PBEsol on HSE06 geometries run on gallium nitride, defect pair of a N interstitial and Fe on the Ga site, charge -1, spin 3/2, about Cs symmetry, nucleus: Fe with 5 N at 1.91 to 2.10 Å, part of the defect and with the most spin (remark: transition-metal guests' couplings missed their lab check; the orbital term is left out, and may be large) finished: ⁵⁷Fe Fermi contact coupling = -11.8 MHz, anisotropic ⁵⁷Fe hyperfine coupling constant b (A∥ = a + 2b) = -6.65 MHz
DD-PBE0 on HSE06 geometries run on HfSiO4 (I41/amd), Fe on Hf's site, charge +1, spin 7/2, about C1 symmetry, nucleus: Fe with 6 O at 1.98 to 2.18 Å, part of the defect and with the most spin (remark: transition-metal guests' couplings missed their lab check; the orbital term is left out, and may be large) finished: ⁵⁷Fe Fermi contact coupling = -16.5 MHz, anisotropic ⁵⁷Fe hyperfine coupling constant b (A∥ = a + 2b) = 0.09 MHz
HSE run on beta-gallium oxide, defect pair of Fe on the Ga site and Cl on the O site, charge +1, spin 5/2, on the O site with 3 Ga at a mean 1.91 Å and the Ga site with 6 O at a mean 2.00 Å, about C1 symmetry, nucleus: Fe with 5 O at 1.93 to 2.13 Å and 1 Cl at 2.40 Å, part of the defect and with the most spin (remark: transition-metal guests' couplings missed their lab check; the orbital term is left out, and may be large) finished: ⁵⁷Fe Fermi contact coupling = -20.4 MHz, anisotropic ⁵⁷Fe hyperfine coupling constant b (A∥ = a + 2b) = -0.08 MHz